First-principles data

| Crystal | Symmetry | Case | Method | Remark | Result |
|---|---|---|---|---|---|
| SrNd2Ga2O7 | Cc, #9 | - | r2SCAN | 4f levels left out | calculated band gap 4.24 eV |
| CuGaSiSe4 | I-4, #82 | (001) face, slab: large | the study of adsorption in HSE06 (starting from r2SCAN's structures) | - | adsorption energy of CO by HSE06 -0.71 eV |
| Na2CdSe2 | Ibam, #72 | - | r2SCAN+rVV10 | - | magnetic moment 0.00 μB per atom |
| BeB6C | C2/m | - | r2SCAN | - | magnetic moment 0.00 μB per atom |
| Zn2VF6 | P4_2/mnm, #136 | (101) face, slab: large | the study of adsorption in HSE06+D4 (starting from r2SCAN's structures) | - | adsorption energy of H by HSE06+D4 0.39 eV |
| CsDyRh4Ge4 | P4/mmm, #123 | - | r2SCAN | 4f levels left out | calculated band gap 0.00 eV |
| KSc2Hf3B8O2 | P-6m2, #187 | - | r2SCAN | - | density 7.51 g/cm³; energy above competing phases 64 meV/atom; cohesive energy 6.67 eV/atom; states at Fermi level 0.23 per eV per atom |
| Sr15LaBiCr15O64 | P-4, #81 | compare: mixture | LDA against the same mixture relaxed again | - | energy in LDA above the mixture of its competing phases 28 meV per atom |
| Ba3GaO | Pm-3m, #221 | - | r2SCAN | - | shear modulus 17 GPa; Young's modulus 44 GPa |
| Co3RuPd2 | P4mm, #99 | (001) face | r2SCAN | on the first side of (001), next to Pd | barrier to splitting adsorbed H2O in r2SCAN 1.00 eV; barrier to splitting gaseous H2O in r2SCAN 0.65 eV; energy of H2O's fragments side by side in r2SCAN 0.03 eV; transition-state energy for splitting H2O in r2SCAN 0.65 eV |
| Ag15CuBe8Ge8O32 | C2, #5 | - | HSE06 | - | volume 11.8 Å³ per atom |
| TiNbGaGe3 | C2, #5 | (130) face, slab: large | BEEF-vdW, on RPBE's structures | - | adsorption energy of H by BEEF-vdW -0.12 eV; adsorption energy of N by BEEF-vdW -0.81 eV; adsorption energy of H less that of N by BEEF-vdW 0.69 eV |
| Ti9C8As2 | P-3m1, #164 | - | r2SCAN | - | volume 12.0 Å³ per atom |
| RbScAl4CTeSe5 | Cm, #8 | - | r2SCAN+rVV10 | - | density 4.16 g/cm³; cohesive energy 4.44 eV/atom |
| Fe2NiPd | Pmma, #51 | - | r2SCAN | - | magnetic moment 1.80 μB per atom |
| LiMoTe2Cl | R3m | - | HSE06 | - | calculated least direct gap 1.18 eV; calculated band gap with spin-orbit coupling 0.86 eV |
| TiCoSb (titanium cobalt antimonide) | P-62m, #189 | - | r2SCAN | - | magnetic moment 0.00 μB per atom |
| Mn3Fe4Co9 | Pm-3m, #221 | - | r2SCAN | - | formation energy -0.20 eV per atom |
| CaSnSe2 | R-3m, #166 | neutral V_{Se} center | r2SCAN+rVV10 | - | change of the net moment by a vacancy 0.00 μB |
| Ti3SnO | Cmcm, #63 | (131) face | r2SCAN | - | surface energy 1.44 J/m² |
| CsKPtTe3 | P-1, #2 | - | r2SCAN+rVV10 | - | bulk modulus 17 GPa |
| NbCu2Hg2 | I4/mmm | - | r2SCAN | - | magnetic moment 0.00 μB per atom |
| DyAuS2 | R-3m, #166 | P_{S} center | r2SCAN, against HSE06's band edges | 4f levels left out | dopant acceptor level above the valence-band top 1.01 eV; defect's deepest level, from the nearer band edge 1.01 eV |
| CaAgSF | Pccm, #49 | - | HSE06 | - | calculated least direct gap 3.03 eV; calculated band gap with spin-orbit coupling 3.01 eV |
| CaMn3Si2O8 | Pmn2_1, #31 | - | r2SCAN+U | - | overpotential of oxygen evolution 0.58 V; free energy of the step from OH to O 1.47 eV; free energy of adsorbed OH 0.56 eV; distance from 1.6 eV of the free energy of the step from OH to O 0.13 eV |
| Y2HfO5 | C2/c | - | HSE06 | - | calculated least direct gap 6.41 eV; density 6.43 g/cm³; energy above competing phases 61 meV/atom |
| Cu3PSe2S2 | C2, #5 | - | a fit to the RPA's screening (on r2SCAN's bands) | - | inverse range of the screening 1.28 Å⁻¹ |
| BaRuIrB2 | C2/c | - | r2SCAN | - | surface energy of the lowest termination of the easiest face 0.49 J/m²; work function of the lowest termination of the easiest face 1.85 eV |
| Ga2GeSe4 | P21 | - | G0W0 with spin-orbit coupling | - | calculated band gap 2.12 eV |
| La2Ru | Pnma, #62 | (010) face | r2SCAN | - | work function 2.70 eV |
| Sr2HfO4 | Pbca, #61 | - | r2SCAN | - | bulk modulus 130 GPa |
| ZrCoZn2 | I4/mmm | - | r2SCAN | - | largest atomic moment 1.72 μB; magnetisation 0.00 T; size of the spin polarisation at Fermi level 0.00 %; lead of parallel spins over the best other order -164 meV per magnetic atom |